DFT results

compound	space group	method	compression modulus [GPa]
CsCa3Ge4	Pmmn, orthorhombic	r2SCAN	26
Hf5NbC6	C2/m, monoclinic	r2SCAN	258
Li2HgCl4	Imma	r2SCAN+rVV10	31
RbNaSm2O4	P63/mmc, hexagonal	r2SCAN	82
Nb5Ge4	P1, triclinic	r2SCAN	170
PbCe2ThGe4O16	P1, triclinic	r2SCAN	128
Cu4Si5O12	P-421c, tetragonal	r2SCAN	38
SnTe2	P-3m1	r2SCAN	23